{"formula": "GaAl2N2As", "sg": "P1", "xc": "HSE12s", "DOS within ~0.4 eV of EF [states/eV per atom]": 0.036}